When trigonal Ti₂VCN₂ [No. 164] is calculated with PW91 (remark: doubtful), the density of states within about 0.2 eV of the Fermi level is 0.463 states/eV per atom. When tetragonal HfAgGe [No. 139] is calculated with vdW-DF2, the density of states within about 0.2 eV of the Fermi level is 0.248 states/eV per atom.